Computed values

interstitial H near the interfaces of Hf0.5Zr0.5O2 over SiO2 on Si(001), 2.8 Å into the amorphous SiO2 from interface 3, the second interface of SiO2 with Hf0.5Zr0.5O2, bonded to 1 O at charge +1, bonded to 1 Si at charge -1 by DFT-HSE06 (remark: one site in one model; shallow levels aren't counted; includes a wider rearrangement of the stack) => stable charge state q for E_F = E_V (Si) 1 e, charge state of lowest formation energy at the Si conduction band minimum -1 e
O vacancy with added 2 H near the interface of HfO2 on Si(001), 0.3 Å into the amorphous HfO2 from interface 1, the upper (001) face of Si against HfO2 by DFT-HSE06 (remark: one site in one model; shallow levels aren't counted; the passivant doesn't stay bonded at the defect; its depth differs with its charge) => stable charge state q for E_F = E_V (Si) 2 e, charge state of lowest formation energy at the Si conduction band minimum 0.00 e
SiO2 layer on Si(001), Si dangling bond (backed by three Si, a model of the Pb1 centre) near the interface, Si side of interface 2, d = 0.7 Å by HISS (remark: one site in one model; shallow levels aren't counted) => stable charge state q for E_F = E_V (Si) 0.00 e, charge state of lowest formation energy at the Si conduction band minimum -1 e
Si dangling bond (backed by three Si) near the interface of HfO2/SiO2 on Si(001) (model 2), interface 1 (SiO2 on the upper Si(001) face), 0.8 Å into the Si by DFT-r2SCAN (remark: one site in one model; shallow levels aren't counted) => stable charge state q for E_F = E_V (Si) 0.00 e, charge state of lowest formation energy at the Si conduction band minimum -1 e
Si vacancy with added 2 H near the interface of Si3N4 on Si(001), Si side of interface 1, d = 3.8 Å by HISS (remark: one site in one model; shallow levels aren't counted) => stable charge state q for E_F = E_V (Si) 2 e, charge state of lowest formation energy at the Si conduction band minimum -1 e
near-interface H interstitial in Si4O5N2/Si(001), 1.3 Å into Si from interface 1, 1 Si bonds at q = +1, 1 Si bonds at q = -1 by TASK (remark: one site in one model; shallow levels aren't counted; includes a wider rearrangement of the stack; its depth differs with its charge) => stable charge state q for E_F = E_V (Si) 1 e, charge state of lowest formation energy at the Si conduction band minimum -1 e
Si2N2O on Si(001), Si dangling bond (backed by three Si, a centre of the Pb family) near the interface, 0.9 Å into the Si from interface 1 by DFT-HSE06 (remark: one site in one model; shallow levels aren't counted) => stable charge state q for E_F = E_V (Si) 1 e, charge state of lowest formation energy at the Si conduction band minimum -1 e
oxygen vacancy near the Al2O3/Si(001) interface, amorphous Al2O3 side, 2.8 Å from Si/Al2O3 interface 1 at the upper Si(001) face, site coordinated to 3 Al by DFT-r2SCAN (remark: one site in one model; shallow levels aren't counted; a nearby site is lower; a lower state of another sort isn't counted; a lower structure may be missing) => stable charge state q for E_F = E_V (Si) 2 e, charge state of lowest formation energy at the Si conduction band minimum 0.00 e